Simulation summary

With G0W0@ωB97X-D3(BJ)//ωB97X-D3(BJ), we obtain for gaseous CF3CH2OH (name: 2,2,2-trifluoroethanol) (remark: not checked against measurements) an E<sub>B</sub> of occupied level 12 (numbered from the HOMO, degenerate levels grouped) of 20.5 eV, an E<sub>B</sub> of occupied level 13 (numbered from the HOMO, degenerate levels grouped) of 22.8 eV, an E<sub>B</sub> of occupied level 14 (numbered from the HOMO, degenerate levels grouped) of 25.5 eV, an E<sub>B</sub> of occupied level 15 (numbered from the HOMO, degenerate levels grouped) of 33.0 eV, an E<sub>B</sub> of occupied level 16 (numbered from the HOMO, degenerate levels grouped) of 38.5 eV and an E<sub>B</sub> of occupied level 17 (numbered from the HOMO, degenerate levels grouped) of 41.2 eV.